First-principles data

Formula, Symmetry, System, Theory, Computed energy gap [eV]
Hf5MoFe4, P4/mmm, -, DFT-PBEsol, 0.00
HfPd2P2, P-3m1, "(11-20) surface, 3.9 Å film", DFT-HSE06, 0.00
Li3NbO4 (lithium niobium oxide), "Pmn2_1, #31", -, DFT-PBEsol, 5.25
PdAuSb2 (palladium gold antimonide), "P-3m1, #164", "(10-10) surface, d_slab = 3.7 Å", LDA+SOC, 0.00